## gallium(III) arsenide, arsenic vacancy, charge 0, spin 1/2, about Cs symmetry, nucleus: As with 4 Ga at 2.45 to 2.49 Å, 2.49 Å from the atom with the most spin
PBEsol on HSE06 geometries results
remark: this charge is never the stable one; the isotropic part lacks core polarization; in a test radical the isotropic part was over 25% off the all-electron value
⁷⁵As isotropic hyperfine coupling constant a_iso: 104 MHz
axial hyperfine interaction parameter b for ⁷⁵As (where A∥ = a + 2b): 12.8 MHz